Relaxed structures from a DFT study of these cases:
- Ti on Ga's site with added H near the interface of amorphous HfO2 on amorphous InGaZnO4
- Ti on Ga's site near the interface of amorphous HfO2 on amorphous InGaZnO4

They can include metastable forms and reference structures, such as a clean host or a free molecule. Learned potentials proposed many of the starting structures, and made any amorphous part.

A periodic cell (Ga19HHf40In20O160TiZn20, charge +2), relaxed in r2SCAN:
261
Lattice="11 0 0 0 11 0 0 0 26.3517" pbc="T T T"
O 7.872 1.043 0.066
O 6.051 8.409 0.108
In 1.722 9.325 0.233
O 4.397 5.702 0.437
O 5.183 0.096 0.478
Ga 0.889 4.342 0.721
O 3.436 8.272 0.664
In 9.534 2.17 0.867
O 10.406 5.616 0.902
Zn 5.219 2.032 0.979
O 0.211 7.975 1.129
O 7.636 9.778 1.543
Zn 6.983 7.508 1.58
O 7.195 5.443 1.666
In 4.843 9.566 1.816
In 1.887 1.052 1.892
In 9.7 9.546 1.856
O 0.74 10.306 1.863
O 0.766 2.852 1.996
O 1.854 5.364 2.009
Zn 7.248 0.598 2.059
O 3.659 2.17 2.208
Ga 9.007 5.526 2.229
In 3.632 6.614 2.168
O 8.779 7.459 2.33
O 6.588 2.432 2.365
Ga 0.654 6.774 2.479
O 9.24 3.687 2.629
O 9.226 0.916 2.666
Zn 6.153 4.239 2.801
O 5.354 7.743 2.779
O 3.204 10.449 2.832
Zn 2.957 3.793 2.914
O 1.994 7.824 3.151
O 5.852 10.856 3.428
O 4.524 4.915 3.497
Ga 1.625 9.619 3.571
Zn 4.231 0.94 3.695
O 10.468 5.943 3.662
Zn 8.136 2.475 3.768
In 0.108 3.857 3.789
O 10.311 9.303 3.938
O 1.224 0.622 4.098
O 7.672 5.97 4.548
In 9.109 7.609 4.524
In 10.184 0.396 4.566
O 2.002 3.987 4.618
In 5.79 7.116 4.715
Ga 6.82 10.349 4.875
O 3.688 6.828 5.035
O 7.251 8.616 5.045
O 6.853 3.237 5.06
O 8.172 0.631 5.246
O 10.227 2.643 5.215
O 3.757 1.71 5.404
O 2.046 9.439 5.458
In 3.645 4.802 5.579
Zn 5.475 2.169 5.948
Ga 7.284 4.797 5.908
In 2.008 0.643 6.07
Ga 2.992 8.034 6.173
O 5.988 0.091 6.394
O 5.643 5.562 6.352
O 9.903 7.54 6.494
O 10.935 10.757 6.497
Zn 0.376 8.817 6.723
O 4.713 8.504 6.834
Ga 10.658 3.078 6.943
Ga 7.762 1.022 7.042
O 8.326 4.93 7.439
O 0.073 4.783 7.473
O 1.806 7.47 7.457
Ga 4.834 10.188 7.506
O 1.009 1.93 7.629
O 3.265 4.469 7.62
Ga 9.766 6.118 7.599
O 6.492 2.319 7.652
Zn 5.527 6.95 7.717
O 3.099 10.778 7.732
O 9.194 2.204 7.777
Zn 1.742 5.631 8.087
O 8.398 10.69 8.158
In 10.397 0.416 8.414
O 7.134 7.321 8.723
In 7.806 3.463 8.935
O 0.563 9.578 8.879
Zn 5.476 1.531 9.142
Zn 2.049 2.261 9.168
In 7.56 9.217 9.249
Ga 2.335 10.004 9.245
O 5.593 10.552 9.166
Ga 4.19 4.538 9.274
O 4.502 6.437 9.294
O 10.205 6.701 9.361
O 3.964 2.655 9.607
O 6.097 4.46 9.988
O 3.614 8.882 9.985
O 2.382 5.384 10.122
Ga 10.86 8.356 10.091
O 7.049 1.867 10.341
O 2.331 0.411 10.4
O 10.203 0.992 10.377
Ga 3.112 7.108 10.543
In 6.321 6.553 10.558
O 9.226 9.093 10.615
O 8.882 3.973 10.687
Ga 9.578 5.7 10.801
O 1.415 2.748 10.948
O 1.382 7.91 11.07
O 6.371 8.824 11.054
Ti 4.877 9.838 11.063
H 5.932 1.183 11.239
In 8.474 0.685 11.365
Zn 0.727 0.603 11.575
In 3.398 1.929 11.635
O 8.156 6.511 11.614
O 5.158 0.712 11.655
Zn 6.916 3.462 11.714
Ga 1.681 4.425 11.657
O 10.961 5.197 11.891
O 4.545 6.809 11.91
O 3.489 3.982 12.163
In 9.901 3.255 12.541
O 0.222 9.92 12.521
In 8.633 8.498 12.615
O 4.197 9.508 12.693
O 7.982 2.188 12.866
Ga 4.477 5.269 12.915
Ga 1.045 8.316 12.966
O 7.962 10.52 12.957
O 6.209 4.596 13.131
O 10.81 1.53 13.161
O 2.656 1.007 13.332
O 2.001 6.681 13.442
O 10.383 7.479 13.378
Zn 5.452 8.218 13.46
O 1.127 3.901 13.576
Zn 7.749 5.853 13.785
O 7.189 7.682 13.814
O 9.361 4.644 14.008
Zn 10.361 10.724 13.992
Hf 0.21 5.725 14.169
Zn 3.243 10.317 14.211
Hf 1.44 2.117 14.502
Hf 7.409 0.967 14.598
O 4.269 5.546 14.735
O 1.848 8.873 14.697
O 5.65 2.27 15.031
O 4.66 8.286 15.237
Hf 2.971 7.138 15.279
O 8.979 10.892 15.329
Hf 5.669 4.239 15.414
O 0.681 0.323 15.506
O 8.406 2.362 15.707
O 7.329 5.232 15.704
O 6.092 10.838 15.696
O 2.878 2.647 15.839
O 1.628 5.659 15.824
O 0.06 2.795 15.902
O 10.181 6.021 15.932
O 3.357 10.752 16.083
Hf 9.18 4.263 16.224
Hf 4.54 1.285 16.524
Hf 9.979 1.165 16.568
Hf 1.28 9.739 16.749
Hf 5.821 9.044 16.756
O 7.502 8.071 16.91
O 2.381 7.87 17.116
O 10.793 8.259 17.132
O 5.355 4.236 17.323
Hf 1.775 3.361 17.502
Hf 0.59 6.414 17.473
O 10.883 4.332 17.647
O 5.062 7.389 17.831
O 10.489 10.611 17.796
O 5.856 1.457 18.027
O 8.295 4.612 17.971
Hf 6.746 6.109 18.138
Hf 9.026 8.754 18.139
O 9.33 1.988 18.289
O 3.47 2.271 18.258
O 2.237 10.259 18.358
O 5.115 9.9 18.51
O 7.97 10.418 18.544
O 2.111 5.151 18.552
O 1.025 1.983 18.657
Hf 3.545 8.491 19.012
Hf 5.219 3.203 19.16
O 8.11 7.183 19.187
Hf 9.836 3.779 19.319
O 10.581 6.117 19.319
Hf 9.674 0.419 19.641
Hf 2.563 0.84 19.688
O 5.836 5.283 19.674
O 1.658 7.764 19.668
Hf 6.317 0.243 19.75
O 9.979 8.949 19.961
O 6.847 2.487 20.159
O 4.562 1.268 20.363
Hf 1.389 5.766 20.39
O 8.635 4.773 20.546
O 0.518 0.166 20.608
O 4.272 7.581 20.634
O 3.009 9.917 20.602
O 0.433 4.029 20.722
O 9.695 2.199 20.758
O 4.164 3.824 20.787
O 8.116 0.163 20.917
Hf 9.257 6.684 20.918
Hf 0.791 9.12 21.036
O 2.273 1.991 21.381
O 5.988 9.92 21.435
Hf 4.68 5.713 21.586
Hf 7.532 3.526 21.734
O 0.167 7.02 21.744
O 7.902 7.826 21.848
Hf 0.385 2.227 21.874
O 2.558 5.934 21.99
Hf 4.185 9.223 22.25
Hf 4.126 2.329 22.323
O 6.522 5.199 22.272
Hf 7.902 9.773 22.392
O 2.083 8.686 22.592
O 10.076 9.547 22.564
O 4.031 0.219 22.835
O 6.16 2.408 22.873
O 8.97 5.655 22.864
O 5.09 7.383 23.08
O 4.157 4.284 23.207
O 8.709 2.899 23.258
O 0.614 0.809 23.451
O 0.409 3.392 23.516
Hf 1.539 6.964 23.457
Hf 7.257 6.72 23.554
O 8.516 0.112 24.013
O 7.263 8.753 24.115
O 3.263 2.115 24.294
Hf 9.701 4.414 24.34
Hf 10.402 10.415 24.368
O 3.961 9.26 24.503
O 6.12 0.294 24.57
Hf 7.308 1.985 24.578
O 0.103 6.016 24.6
O 2.959 6.335 24.707
Hf 4.124 0.234 24.864
O 5.897 5.837 24.874
O 0.616 8.625 24.883
Hf 1.206 2.066 24.999
Hf 4.011 4.344 25.174
O 8.493 6.335 25.271
Hf 4.588 7.418 25.3
O 8.26 3.583 25.625
O 5.58 3.06 25.717
Hf 7.278 10.017 25.787
O 10.792 0.812 25.919
O 10.76 3.355 25.925
Hf 10.163 7.268 25.864
O 9.305 9.247 25.909
O 2.276 3.681 26.019
O 2.381 0.384 26.117
Zn 6.888 4.84 26.212

A periodic cell (Ga19HHf40In20O160TiZn20, charge +2), relaxed in r2SCAN:
261
Lattice="11 0 0 0 11 0 0 0 26.3517" pbc="T T T"
O 7.839 1.05 0.071
O 6.011 8.413 0.135
In 1.695 9.337 0.228
O 4.353 5.707 0.429
O 5.155 0.101 0.474
Ga 0.859 4.343 0.724
O 3.4 8.278 0.665
In 9.502 2.175 0.862
O 10.377 5.616 0.875
Zn 5.198 2.036 0.989
O 0.188 7.97 1.14
Zn 6.928 7.497 1.609
O 7.609 9.784 1.555
O 7.151 5.44 1.679
In 4.825 9.567 1.818
In 1.869 1.06 1.884
In 9.671 9.532 1.865
O 0.721 10.304 1.871
O 0.733 2.845 1.985
O 1.812 5.353 2.041
Zn 7.231 0.601 2.082
O 3.633 2.187 2.22
Ga 8.979 5.526 2.191
In 3.602 6.602 2.162
O 8.734 7.447 2.334
O 6.571 2.431 2.363
Ga 0.633 6.788 2.504
O 9.22 3.696 2.595
O 9.207 0.929 2.677
O 5.295 7.739 2.815
O 3.196 10.472 2.824
Zn 6.147 4.224 2.857
Zn 2.951 3.805 2.958
O 1.99 7.822 3.166
O 5.827 10.858 3.437
O 4.514 4.912 3.533
Ga 1.639 9.627 3.562
Zn 4.223 0.967 3.701
O 10.431 5.942 3.657
Zn 8.157 2.478 3.767
In 0.085 3.862 3.764
O 10.252 9.28 3.944
O 1.214 0.612 4.101
In 9.04 7.583 4.533
In 10.177 0.367 4.565
O 7.59 5.942 4.593
O 1.961 3.944 4.657
In 5.7 7.042 4.748
Ga 6.784 10.302 4.875
O 6.851 3.202 5.046
O 7.175 8.562 5.043
O 3.608 6.705 5.111
O 10.16 2.651 5.168
O 8.168 0.55 5.255
O 3.758 1.754 5.427
O 2.065 9.435 5.438
In 3.598 4.679 5.684
Ga 7.243 4.746 5.944
Zn 5.521 2.088 5.963
In 2.019 0.604 6.067
Ga 2.939 7.994 6.165
O 5.951 0.036 6.393
O 5.57 5.435 6.426
O 9.861 7.524 6.497
O 10.935 10.742 6.506
Zn 0.321 8.815 6.742
O 4.679 8.411 6.826
Ga 10.664 3.086 6.879
Ga 7.839 0.951 7.042
O 8.331 4.895 7.441
O 1.031 1.941 7.532
O 0.074 4.779 7.471
O 1.747 7.49 7.461
Ga 4.803 10.103 7.492
O 6.595 2.257 7.631
Ga 9.755 6.105 7.609
O 9.261 2.167 7.76
O 3.173 4.335 7.804
Zn 5.454 6.865 7.771
O 3.082 10.73 7.756
Zn 1.72 5.685 8.158
O 8.459 10.661 8.204
In 10.464 0.453 8.443
Zn 2.261 2.739 8.735
O 7.088 7.298 8.726
In 7.892 3.395 8.936
O 0.547 9.597 8.913
Zn 5.655 1.367 9.104
O 5.625 10.427 9.12
In 7.522 9.198 9.258
Ga 2.345 9.92 9.269
O 4.136 2.478 9.448
O 4.512 6.251 9.37
O 10.18 6.722 9.382
Ga 4.381 4.376 9.486
O 3.666 8.745 9.877
O 6.257 4.388 10.023
O 2.119 5.583 10.113
Ga 10.831 8.379 10.13
O 10.269 1.001 10.432
O 7.173 1.743 10.35
O 1.598 2.719 10.623
In 6.36 6.54 10.582
Ga 3.098 7.092 10.574
O 2.533 0.053 10.682
O 8.965 3.926 10.653
O 9.189 9.132 10.673
Ga 9.626 5.657 10.811
O 1.38 8.033 11.099
O 6.34 8.812 11.079
Ti 4.796 9.788 11.074
H 6.029 1.058 11.222
In 8.552 0.501 11.394
In 3.443 1.838 11.424
Zn 0.815 0.516 11.529
Ga 1.722 4.358 11.47
O 5.218 0.631 11.604
O 3.739 4.053 11.57
O 8.201 6.465 11.625
Zn 6.965 3.325 11.72
O 10.994 5.064 11.893
O 4.562 6.795 11.917
In 9.92 3.163 12.474
O 0.17 9.94 12.576
In 8.7 8.484 12.717
O 4.16 9.421 12.698
Ga 4.486 5.179 12.803
O 8.111 2.104 12.867
Ga 1.062 8.363 12.986
O 0.13 1.634 13.115
O 6.202 4.492 13.078
O 8.069 10.487 13.101
O 2.966 1.075 13.326
O 10.445 7.41 13.328
O 1.602 3.99 13.389
Zn 5.461 8.128 13.416
O 2.018 6.752 13.458
Zn 7.759 5.771 13.64
O 7.204 7.611 13.789
O 9.451 4.597 13.945
Hf 0.304 5.655 14.087
Zn 10.653 10.883 14.098
Zn 3.311 10.333 14.238
Hf 1.751 2.246 14.394
O 4.211 5.479 14.599
Hf 7.683 0.964 14.704
O 1.868 8.925 14.732
O 5.912 2.289 15.094
O 4.687 8.188 15.207
Hf 2.972 7.122 15.268
O 9.315 0.04 15.43
Hf 5.615 4.238 15.392
O 0.985 0.385 15.572
O 7.296 5.221 15.555
O 8.73 2.443 15.737
O 3.207 2.758 15.773
O 0.448 2.913 15.781
O 1.682 5.569 15.823
O 10.247 6.057 15.823
O 6.404 10.864 15.799
O 3.825 10.646 16.07
Hf 9.106 4.403 16.16
Hf 4.724 1.331 16.517
Hf 10.338 1.375 16.699
Hf 5.7 9.146 16.719
Hf 1.166 9.682 16.774
O 7.382 8.12 16.952
O 2.275 7.835 17.091
O 10.691 8.241 17.146
O 5.391 4.343 17.327
Hf 1.869 3.447 17.365
Hf 0.548 6.399 17.424
O 10.818 4.297 17.584
O 4.943 7.445 17.834
O 10.496 10.632 17.821
O 8.233 4.737 17.92
O 5.907 1.524 18.079
Hf 8.942 8.791 18.144
Hf 6.646 6.202 18.153
O 1.034 1.895 18.275
O 9.33 2.007 18.334
O 3.482 2.348 18.251
O 2.281 10.258 18.262
O 2.062 5.19 18.522
O 5.111 9.932 18.563
O 7.944 10.458 18.618
Hf 3.5 8.52 19.011
Hf 5.211 3.274 19.175
O 8.041 7.241 19.209
Hf 9.767 3.842 19.29
O 10.537 6.121 19.278
Hf 2.539 0.861 19.61
Hf 9.587 0.451 19.655
O 5.752 5.38 19.695
O 1.615 7.806 19.674
Hf 6.275 0.259 19.791
O 9.931 8.935 19.969
O 6.818 2.576 20.199
O 4.529 1.296 20.352
Hf 1.338 5.794 20.36
O 0.479 0.22 20.535
O 8.568 4.833 20.511
O 0.414 4.02 20.632
O 2.946 9.979 20.581
O 4.217 7.643 20.66
O 9.642 2.255 20.779
O 4.13 3.858 20.784
Hf 9.213 6.732 20.894
O 8.06 0.213 20.979
Hf 0.738 9.165 21.029
O 2.232 2.018 21.298
O 5.949 9.933 21.468
Hf 4.632 5.751 21.593
O 0.119 7.023 21.729
Hf 7.535 3.58 21.774
Hf 0.352 2.253 21.854
O 7.883 7.844 21.883
O 2.506 5.949 21.968
Hf 4.129 9.246 22.247
Hf 4.09 2.352 22.3
O 6.468 5.228 22.279
Hf 7.853 9.796 22.424
O 2.033 8.708 22.577
O 10.054 9.58 22.551
O 3.985 0.247 22.828
O 8.906 5.604 22.848
O 6.123 2.447 22.882
O 5.043 7.405 23.089
O 4.106 4.307 23.198
O 8.68 2.889 23.301
O 0.581 0.828 23.43
Hf 1.499 6.977 23.438
O 0.38 3.417 23.495
Hf 7.223 6.723 23.561
O 8.484 0.104 24.036
O 7.214 8.757 24.14
O 3.223 2.139 24.279
Hf 9.658 4.429 24.359
Hf 10.375 10.43 24.368
O 3.918 9.284 24.501
O 6.089 0.302 24.562
Hf 7.261 2.003 24.59
O 0.064 6.036 24.577
O 2.919 6.357 24.697
Hf 4.093 0.258 24.857
O 5.861 5.851 24.881
O 0.585 8.64 24.883
Hf 1.171 2.084 24.98
Hf 3.968 4.354 25.162
O 8.475 6.344 25.256
Hf 4.549 7.436 25.297
O 5.535 3.066 25.718
O 8.215 3.602 25.651
Hf 7.244 10.028 25.801
O 10.769 0.819 25.909
O 10.73 3.358 25.915
Hf 10.139 7.281 25.861
O 9.277 9.252 25.919
O 2.237 3.697 26.012
O 2.353 0.403 26.114
Zn 6.818 4.834 26.232

A periodic cell (Ga19HHf40In20O160TiZn20, charge +2), relaxed in r2SCAN:
261
Lattice="11 0 0 0 11 0 0 0 26.3517" pbc="T T T"
O 7.81 1.036 0.063
O 6.001 8.393 0.114
In 1.688 9.316 0.221
O 4.343 5.702 0.437
O 5.144 0.078 0.457
Ga 0.839 4.34 0.722
O 3.395 8.264 0.671
In 9.469 2.178 0.872
O 10.346 5.6 0.899
Zn 5.196 2.013 0.986
O 0.191 7.962 1.119
O 7.592 9.765 1.543
Zn 6.964 7.536 1.604
O 7.16 5.455 1.693
In 4.808 9.56 1.815
O 0.721 10.297 1.848
In 1.859 1.045 1.892
In 9.672 9.57 1.854
O 0.74 2.849 1.991
O 1.816 5.363 1.999
Zn 7.228 0.588 2.062
O 3.634 2.155 2.196
In 3.61 6.601 2.199
Ga 8.969 5.522 2.259
O 8.774 7.469 2.313
O 6.583 2.422 2.35
Ga 0.632 6.776 2.476
O 9.221 0.874 2.635
O 9.206 3.674 2.65
Zn 6.142 4.217 2.821
O 5.332 7.746 2.789
O 3.184 10.444 2.833
Zn 2.919 3.777 2.893
O 1.97 7.819 3.154
O 5.83 10.855 3.41
O 4.493 4.88 3.466
Ga 1.604 9.612 3.573
Zn 4.216 0.941 3.698
O 10.448 5.941 3.657
Zn 8.112 2.452 3.798
In 0.094 3.858 3.786
O 10.321 9.306 3.929
O 1.229 0.606 4.092
O 7.682 5.98 4.522
In 9.12 7.617 4.519
In 10.192 0.398 4.566
O 1.987 3.981 4.606
In 5.793 7.147 4.73
Ga 6.834 10.366 4.838
O 3.681 6.797 4.99
O 7.275 8.636 5.019
O 6.808 3.24 5.055
O 8.176 0.659 5.217
O 10.231 2.618 5.194
O 3.753 1.721 5.399
In 3.663 4.769 5.547
O 2.052 9.415 5.459
Ga 7.295 4.798 5.876
Zn 5.452 2.162 6.034
In 2.027 0.627 6.07
Ga 3.003 7.995 6.147
O 5.662 5.575 6.316
O 6.005 0.089 6.35
O 9.928 7.541 6.484
O 10.959 10.759 6.487
Zn 0.408 8.813 6.718
O 4.752 8.467 6.757
Ga 10.682 3.043 6.922
Ga 7.774 1.009 7.042
O 0.121 4.756 7.391
O 8.37 4.905 7.385
Ga 4.886 10.15 7.45
Ga 9.818 6.083 7.547
O 1.849 7.424 7.454
O 1.038 1.914 7.63
O 3.327 4.416 7.588
O 6.495 2.263 7.691
Zn 5.574 6.938 7.701
O 3.165 10.754 7.706
O 9.222 2.18 7.754
Zn 1.791 5.566 8.046
O 8.457 10.653 8.104
In 10.431 0.407 8.418
O 7.19 7.251 8.705
O 0.637 9.55 8.825
In 7.84 3.47 8.907
O 5.721 10.425 9.075
Zn 2.111 2.236 9.156
O 4.533 6.424 9.24
In 7.697 9.134 9.181
Ga 2.398 10.001 9.223
Zn 5.561 1.434 9.336
Ga 4.25 4.498 9.254
O 10.304 6.642 9.302
O 4.014 2.62 9.598
O 6.132 4.476 9.98
Ga 10.981 8.281 10.011
O 3.664 8.903 10.013
O 2.426 5.326 10.063
O 2.297 0.42 10.343
O 7.166 1.951 10.292
O 10.165 0.948 10.385
Ga 3.149 7.072 10.448
O 9.369 9.02 10.547
O 9.017 3.947 10.609
In 6.352 6.57 10.574
Ga 9.671 5.664 10.755
Ti 5.047 9.847 10.945
O 1.459 2.7 10.957
O 6.557 8.835 11.025
O 1.459 7.86 11.052
In 8.383 0.662 11.324
O 5.14 0.559 11.43
Zn 0.716 0.601 11.51
In 3.471 1.845 11.62
Ga 1.764 4.379 11.616
O 8.237 6.46 11.568
Zn 6.848 3.372 11.691
O 4.501 6.81 11.829
O 0.052 5.187 11.875
O 3.585 3.95 12.115
In 9.935 3.228 12.46
In 8.793 8.457 12.524
O 0.385 9.937 12.549
H 4.277 8.367 12.7
O 4.429 9.338 12.796
O 8.042 2.165 12.868
Ga 4.479 5.315 12.89
Ga 1.147 8.318 12.971
O 8.175 10.487 12.969
O 6.218 4.579 13.082
O 10.936 1.565 13.154
O 2.859 0.977 13.424
O 10.509 7.466 13.354
O 1.289 3.939 13.54
O 2.099 6.744 13.523
Zn 7.794 5.829 13.656
O 7.373 7.673 13.743
O 9.424 4.627 13.953
Zn 6.106 8.971 14.048
Zn 10.524 10.755 13.999
Hf 0.291 5.693 14.139
Hf 1.537 2.145 14.432
Zn 3.338 10.301 14.355
Hf 7.623 0.962 14.6
O 4.288 5.521 14.722
O 1.927 8.927 14.8
O 5.816 2.19 15.078
Hf 5.714 4.213 15.324
O 4.69 8.277 15.296
O 6.513 10.434 15.309
O 9.248 0.018 15.366
Hf 3.034 7.122 15.366
O 0.884 0.355 15.597
O 7.323 5.263 15.618
O 8.563 2.408 15.754
O 2.937 2.745 15.811
O 0.224 2.883 15.835
O 1.655 5.598 15.873
O 10.214 6.042 15.863
O 4.012 10.751 16.142
Hf 9.135 4.343 16.171
Hf 4.517 1.564 16.591
Hf 10.187 1.3 16.674
Hf 1.087 9.655 16.79
Hf 5.657 9.211 16.858
O 7.327 8.097 17
O 5.303 4.095 17.221
O 2.234 7.836 17.155
O 10.633 8.224 17.162
Hf 1.737 3.441 17.411
Hf 0.516 6.402 17.465
O 10.786 4.321 17.636
O 4.897 7.449 17.82
O 10.403 10.596 17.832
O 8.216 4.707 17.923
O 5.81 1.432 18.055
Hf 6.68 6.209 18.107
Hf 8.894 8.784 18.167
O 2.239 10.27 18.232
O 0.958 1.88 18.346
O 9.263 1.996 18.335
O 3.397 2.381 18.297
O 2.013 5.189 18.568
O 7.846 10.443 18.591
O 5.04 9.88 18.702
Hf 3.425 8.493 19.035
Hf 5.172 3.266 19.187
O 8 7.213 19.227
Hf 9.711 3.819 19.311
O 10.478 6.119 19.316
Hf 2.462 0.845 19.634
O 5.704 5.33 19.59
Hf 9.534 0.438 19.665
O 1.538 7.797 19.699
Hf 6.207 0.246 19.833
O 9.864 8.96 19.983
O 6.773 2.534 20.187
O 4.467 1.29 20.364
Hf 1.28 5.783 20.396
O 0.422 0.212 20.55
O 8.508 4.803 20.524
O 2.86 9.96 20.592
O 0.348 4.012 20.662
O 4.158 7.611 20.671
O 9.582 2.235 20.793
O 4.097 3.855 20.794
Hf 9.168 6.692 20.929
O 8.013 0.188 20.976
Hf 0.676 9.156 21.067
O 2.178 2.019 21.312
O 5.903 9.923 21.504
Hf 4.578 5.735 21.599
Hf 7.477 3.543 21.776
O 0.065 7.015 21.762
Hf 0.297 2.238 21.871
O 7.836 7.83 21.879
O 2.458 5.933 21.994
O 6.427 5.219 22.244
Hf 4.035 2.342 22.31
Hf 4.076 9.228 22.264
Hf 7.818 9.778 22.434
O 1.992 8.69 22.595
O 10.025 9.564 22.559
O 3.932 0.228 22.828
O 6.07 2.427 22.873
O 8.866 5.601 22.86
O 5.007 7.389 23.095
O 4.07 4.3 23.208
O 8.617 2.888 23.316
O 0.546 0.815 23.435
O 0.328 3.402 23.507
Hf 1.455 6.966 23.472
Hf 7.175 6.71 23.557
O 8.456 0.08 24.037
O 7.193 8.732 24.139
O 3.185 2.121 24.273
Hf 9.62 4.413 24.375
Hf 10.343 10.416 24.383
O 6.061 0.283 24.543
O 3.883 9.269 24.506
Hf 7.201 2.002 24.612
O 0.017 6.019 24.601
O 2.884 6.348 24.715
Hf 4.063 0.247 24.856
O 5.823 5.816 24.87
O 0.551 8.617 24.885
Hf 1.142 2.067 24.991
Hf 3.957 4.344 25.178
O 8.424 6.317 25.272
Hf 4.521 7.419 25.315
O 5.506 3.021 25.697
O 8.189 3.585 25.679
Hf 7.215 10.015 25.793
O 10.735 0.809 25.912
O 10.703 3.348 25.926
Hf 10.097 7.266 25.887
O 9.251 9.239 25.919
O 2.215 3.685 26.006
O 2.328 0.391 26.105
Zn 6.862 4.905 26.23
